According to PBEsol, rhombohedral MgCdSn2O6 [R3] (+0.5% biaxial strain in the (0001) plane) has an atomic volume of 12 Å³ per atom. According to PBE, pyrite-type RuS2 [Pa-3] (-3% uniaxial strain along [111]) has an energy relative to the unstrained structure of 10.66 meV/atom and an applied uniaxial stress (σ > 0 for tension) of -7.402 GPa. At the Stillinger-Weber (force field) level, wurtzite HgTe (-1.5% biaxial strain in the (11-20) plane) shows a lowest optical-branch frequency at the BZ center (negative for an imaginary mode) of 37.31 cm-1. At the r²SCAN level, monoclinic TaNbV2O10 [Pm] shows a hole effective mass (harmonic mean over directions) of 3.839 m₀. According to PBEsol, AlCo [C2/m] has a crystal density of 5.731 g cm⁻³, a mean nearest-neighbour distance of 2.381 Å, a unit-cell parameter a of 11.64 Å, a cell parameter along the b axis of 3.961 Å, a cell parameter along the c axis of 6.447 Å and an interaxial angle β in the conventional cell of 123.1 deg. As measured, AlCo (B2, Pm-3m) has a density of 6.14 g/cm³ (from lattice parameters). According to PBE, rhombohedral HfSi5N8 [R-3m] has a m_e* of 0.45 m₀. At the SCAN level, Ti3VSi8 [Amm2] (-0.8% biaxial strain in the (001) plane) shows a mean density of states in a window of roughly ±0.4 eV centred on E_F of 0.332 states/eV per atom. According to LDA (VWN), MnCo [P-6m2] (+3% uniaxial strain along [0001], other dimensions held) has a mean density of states in a window of roughly ±0.2 eV centred on E_F of 1.395 states/eV per atom and a ⟨v_F⟩ of 3.095 10⁵ m/s.